Simulation summary

Compound	Space group	Case	Method	Remark	Result	experiment
Ni4PdLa	Cmmm	-	DFT-PBEsol	-	density of states within about 0.2 eV of the Fermi level 1.119 states/eV per atom; spin polarisation near the Fermi level -25.37 %; shear modulus (Hill average) 64.18 GPa; Young's modulus (Hill average) 168.8 GPa; largest spin moment on one atom 0.308 μB; Poisson's ratio (Hill average) 0.315	-
NbCa2O3	C2/m	-	DFT-r2SCAN	-	volume 12.4 Å³/atom	-
ZnHgBeS3	Imm2	(100)-plane biaxial strain: -0.75%	DFT-r2SCAN	-	lowest optical phonon at the zone centre (negative if imaginary) 33.06 cm⁻¹; mean electronic relative permittivity 6.247; long-wavelength refractive index (mean over directions) 2.499	-
Zn2AsBr	I-42d	-	rev-vdW-DF2	-	formation energy -0.47 eV/atom	-
Al3NiMn2	P4/mmm	-	DFT-r2SCAN	doubtful	bulk modulus 122 GPa	-
InTi3	Pmmn	-	DFT-HSE06	-	theoretical band gap 0.00 eV	-
RhSi2	I4/mcm	-	DFT-PBEsol	-	volume 13.9 Å³/atom	-
InPd3Mg2	R-3m	-	DFT-r2SCAN	-	density of states within about 0.2 eV of the Fermi level 0.332 states/eV per atom	-
ZnMg3CsPAs2	Pmm2	-	DFT-PBEsol	without LO-TO splitting	highest zone-center phonon 323 cm-1	-
GaRbGeBr6	P312	-	DFT-r2SCAN	-	mean electronic relative permittivity 3.473; long-wavelength refractive index (mean over directions) 1.864	-
Cr8VTa3	P-4m2	-	DFT-PBEsol	-	lowest optical phonon at the zone centre (negative if imaginary) 110.0 cm⁻¹	-
Ni3Au4	I4/mmm	-	DFT-PBEsol	-	volume 14.2 Å³/atom	-
Al3CuRhPt	Pmm2	-	DFT-r2SCAN	-	electron-phonon coupling constant λ 0.427; electrons' mean free path at 300 K 7.007 nm	-
AlCuBaSi2	I-4m2	-	MACE-MPA-0 (machine-learned potential)	-	bulk modulus 60 GPa	-
GaB4P4Sb	I-4	-	DFT-PBEsol	-	static dielectric constant 11.6	-
Sn2AsS	R-3m	-	SevenNet-0 (machine-learned potential)	-	formation energy -0.23 eV/atom	-
L12 CdPt3	-	-	DFT-HSE06	-	volume 16.0 Å³/atom	-
Zr2Si	I4/mcm	-	optB86b-vdW	-	density of states within about 0.4 eV of the Fermi level 0.587 states/eV per atom	-
HgZn4O5	I4/m	-	DFT-r2SCAN	-	density 8.401 g/cm³; mean distance to the nearest neighbour 2.060 Å; lattice constant a 7.047 Å; lattice constant c 4.315 Å; mean distance from the Zn site to its 6 nearest neighbours 2.175 Å	-
GaAlIn4P4Sb2	P1	-	MACE-MPA-0 (machine-learned potential)	without LO-TO splitting	highest zone-center phonon 398 cm-1	-
CoSc2	I4/mcm	-	DFT-PBEsol	-	density of states within about 0.4 eV of the Fermi level 1.150 states/eV per atom	-
CdNaCsSe2	I-4m2	-	DFT-PBEsol	-	elastic Debye temperature 169.2 K	-
WScMg2SO5	P1	-	DFT-HSE06	-	volume 12.3 Å³/atom	-
TlCdCsCl6	P312	(0001)-plane biaxial strain: -1.5%	DFT-r2SCAN	-	energy relative to the unstrained cell 1.487 meV/atom; mean in-plane stress, positive in tension -0.455 GPa	-
rutile SnO2	P42/mnm	strained +2.4% in shear between [001] and [110]	DFT-HSE06	without LO-TO splitting	highest zone-center phonon 776 cm-1	unstrained SnO2 (rutile, P42/mnm): highest zone-centre phonon 782 cm⁻¹ (single crystal, B2g)
NiIn6	P4/mmm	-	DFT (LDA)	-	density of states within about 0.2 eV of the Fermi level 0.489 states/eV per atom	-
BSi2Bi	I-42d	-	DFT-r2SCAN	-	volume 19.5 Å³/atom	-
MgRbK3As2	R3m	-	DFT-r2SCAN	-	electron effective mass 0.22 m_e	-
HgTe	F-43m	(001)-plane biaxial strain: -1.5%	DFT-r2SCAN	-	lowest optical phonon at the zone centre (negative if imaginary) 101.5 cm⁻¹	-
SnNi4Ag	F-43m	-	DFT-PBEsol	-	density 9.859 g/cm³; mean distance to the nearest neighbour 2.531 Å; lattice constant a 6.774 Å; mean distance from the Ni site to its 6 nearest neighbours 2.395 Å	-
Ti2HgZnO6	R3	+1.2% strain applied along the [0001] axis	HSEsol	-	theoretical band gap 3.82 eV	-
W3V2N5	P-6m2	-	DFT-r2SCAN	-	formation energy -0.70 eV/atom	-